formula & space group & functional & computed E_gap [eV] & experiment \\
\hline
KN12NaSr4Ta2Ti4 & P4/nmm, tetragonal & HSE06 & 1.32 & - \\
C2Mo3 & R-3c, rhombohedral & r2SCAN & 0.00 & C2Mo3 (complex hexagonal, P63/mmc): band gap = 0 eV (a metal, no gap) \\